{"compound": "La5LuO9", "space_group": "No. 156", "method": "r2SCAN+rVV10", "remark": "doubtful: it includes the strain energy of another functional's geometry", "formation energy [eV per atom]": -3.8}
{"compound": "Ga2NP", "space_group": "No. 115", "system": "-1.2% [100] uniaxial strain", "method": "optB88-vdW", "energy relative to the unstrained cell [meV/atom]": 1.353, "uniaxial stress, positive in tension [GPa]": -2.228}
{"compound": "Y2Sc4AlN7", "space_group": "No. 44", "method": "PBE", "remark": "doubtful: the gap is so narrow that the bands may be inverted", "hole mass (harmonic mean over directions) [m_e]": 0.376}
{"compound": "YGaAlN3", "space_group": "No. 4", "system": "+1.6% [010] uniaxial strain", "method": "HSE06@PBE", "computed smallest direct gap [eV]": 4.067}